Relaxed structures from a DFT study of Mo(N(CH3)2)2 adsorbed on Mo/Si-terminated tetragonal MoSi2(110)

They can include metastable forms and reference structures, such as a clean host or a free molecule. Learned potentials proposed many of the starting structures, and made any amorphous part.

A slab (C4H12Mo29N2Si56), relaxed in rev-vdW-DF2 with the first 42 atoms held:
103
Lattice="12.0174 0 0 -6.0044 10.4182 0 0 0 25" pbc="T T F"
Si 10.746 0.245 6
Mo 8.155 0.744 6
Si 5.564 1.243 6
Si 3.021 1.733 6
Mo 0.43 2.232 6
Si 9.857 2.732 6
Si 7.314 3.222 6
Mo 4.723 3.721 6
Si 2.132 4.22 6
Si -0.411 4.71 6
Mo -3.002 5.209 6
Si 6.424 5.708 6
Si 3.881 6.198 6
Mo 1.29 6.697 6
Si -1.301 7.197 6
Si -3.844 7.686 6
Mo 5.583 8.186 6
Si 2.992 8.685 6
Si 0.449 9.175 6
Mo -2.142 9.674 6
Si -4.733 10.173 6
Mo 0 0 8.274
Si 9.426 0.499 8.274
Si 6.884 0.989 8.274
Mo 4.293 1.488 8.274
Si 1.702 1.988 8.274
Si -0.841 2.477 8.274
Mo 8.585 2.977 8.274
Si 5.994 3.476 8.274
Si 3.451 3.966 8.274
Mo 0.86 4.465 8.274
Si -1.731 4.964 8.274
Si 7.744 5.454 8.274
Mo 5.153 5.953 8.274
Si 2.562 6.452 8.274
Si 0.019 6.942 8.274
Mo -2.572 7.441 8.274
Si 6.854 7.941 8.274
Si 4.312 8.431 8.274
Mo 1.721 8.93 8.274
Si -0.871 9.429 8.274
Si -3.413 9.919 8.274
Mo 0.435 2.226 10.512
Si 7.316 3.231 10.549
Mo 4.716 3.712 10.521
Mo -3.002 5.209 10.494
Mo 1.297 6.707 10.522
Si -1.303 7.188 10.549
Mo 5.578 8.192 10.513
Si 10.745 0.243 10.557
Mo 8.15 0.729 10.553
Si 5.567 1.24 10.621
Si 3.029 1.735 10.58
Si 9.868 2.739 10.553
Si 2.138 4.219 10.563
Si -0.413 4.702 10.556
Si 6.426 5.716 10.556
Si 3.875 6.199 10.563
Si -3.855 7.679 10.553
Si 2.984 8.683 10.58
Si 0.446 9.178 10.622
Mo -2.138 9.689 10.553
Si -4.731 10.175 10.558
Mo 0 0 12.703
Mo 8.609 3.021 12.691
Mo 0.867 4.46 12.702
Mo 5.146 5.958 12.702
Mo -2.596 7.396 12.691
Si 9.478 0.56 12.798
Si 1.7 2.006 12.811
Si -0.798 2.485 12.827
Si 5.994 3.562 12.778
Si 3.468 3.966 12.837
Si -1.743 4.968 12.814
Si 7.756 5.449 12.814
Si 2.545 6.453 12.837
Si 0.018 6.856 12.779
Si 6.812 7.933 12.826
Si 4.314 8.412 12.812
Si -3.464 9.858 12.8
Si 6.986 1.159 12.884
Mo 4.316 1.513 12.867
Mo 1.698 8.907 12.868
Si -0.974 9.259 12.881
Mo 0.006 10.413 14.652
N 4.464 1.393 15.1
N 1.566 9.033 15.103
H 9.081 0.089 15.399
H 5.908 2.938 15.395
H 0.15 7.464 15.41
H -3.073 10.362 15.408
C 3.324 0.859 15.871
H 2.506 1.603 15.92
C 5.009 2.527 15.874
H 4.264 3.343 15.95
C 1.045 7.891 15.882
H 3.533 8.857 15.913
C 2.702 9.588 15.866
H 1.805 7.089 15.955
H 3.625 0.628 16.913
H 5.265 2.212 16.906
H 0.791 8.204 16.915
H 2.403 9.816 16.909

A slab (C4H12Mo29N2Si56), relaxed in rev-vdW-DF2 with the first 42 atoms held:
103
Lattice="12.0174 0 0 -6.0044 10.4182 0 0 0 25" pbc="T T F"
Si 10.746 0.245 6
Mo 8.155 0.744 6
Si 5.564 1.243 6
Si 3.021 1.733 6
Mo 0.43 2.232 6
Si 9.857 2.732 6
Si 7.314 3.222 6
Mo 4.723 3.721 6
Si 2.132 4.22 6
Si -0.411 4.71 6
Mo -3.002 5.209 6
Si 6.424 5.708 6
Si 3.881 6.198 6
Mo 1.29 6.697 6
Si -1.301 7.197 6
Si -3.844 7.686 6
Mo 5.583 8.186 6
Si 2.992 8.685 6
Si 0.449 9.175 6
Mo -2.142 9.674 6
Si -4.733 10.173 6
Mo 0 0 8.274
Si 9.426 0.499 8.274
Si 6.884 0.989 8.274
Mo 4.293 1.488 8.274
Si 1.702 1.988 8.274
Si -0.841 2.477 8.274
Mo 8.585 2.977 8.274
Si 5.994 3.476 8.274
Si 3.451 3.966 8.274
Mo 0.86 4.465 8.274
Si -1.731 4.964 8.274
Si 7.744 5.454 8.274
Mo 5.153 5.953 8.274
Si 2.562 6.452 8.274
Si 0.019 6.942 8.274
Mo -2.572 7.441 8.274
Si 6.854 7.941 8.274
Si 4.312 8.431 8.274
Mo 1.721 8.93 8.274
Si -0.871 9.429 8.274
Si -3.413 9.919 8.274
Mo 8.151 0.726 10.53
Mo 0.434 2.251 10.53
Mo 4.728 3.72 10.506
Mo 9.012 5.209 10.506
Si 3.89 6.196 10.549
Si -1.309 7.198 10.549
Mo 5.586 8.185 10.506
Mo -2.147 9.675 10.506
Si 10.742 0.248 10.568
Si 5.57 1.241 10.568
Si 3.015 1.735 10.567
Si 9.861 2.728 10.568
Si 7.312 3.218 10.566
Si 2.131 4.225 10.587
Si -0.409 4.714 10.587
Si 6.439 5.703 10.558
Mo 1.29 6.697 10.572
Si -3.859 7.691 10.557
Si 2.989 8.68 10.587
Si 0.45 9.17 10.587
Si -4.731 10.177 10.566
Mo 0.002 0.012 12.704
Mo 4.293 1.488 12.704
Mo 8.583 2.965 12.704
Mo 5.171 5.947 12.689
Mo -2.591 7.448 12.688
Si 9.395 0.518 12.839
Si 6.917 0.985 12.838
Si 1.669 1.991 12.837
Si -0.809 2.458 12.84
Si 5.989 3.47 12.836
Si 3.527 3.927 12.788
Si -1.814 4.951 12.791
Si 7.767 5.445 12.847
Si 2.697 6.425 12.842
Si -0.116 6.97 12.843
Si 6.832 7.95 12.847
Si 4.395 8.444 12.791
Si -0.946 9.467 12.788
Si -3.408 9.924 12.837
Mo 0.86 4.475 12.872
Mo 1.72 8.92 12.872
Mo 1.293 6.697 14.701
N 0.89 4.634 15.096
N 1.691 8.761 15.096
H 2.946 4.137 15.376
H -1.195 4.982 15.388
H 3.78 8.434 15.385
H -0.369 9.237 15.379
C 1.968 3.966 15.848
C 0.607 9.419 15.849
H 6.776 0.095 15.885
H 1.792 2.873 15.886
H -0.629 3.363 15.883
C -0.361 4.437 15.852
C 2.94 8.968 15.851
H 3.196 10.045 15.886
H 2.01 4.337 16.892
H -0.248 4.785 16.899
H 2.832 8.614 16.896
H 0.571 9.05 16.894
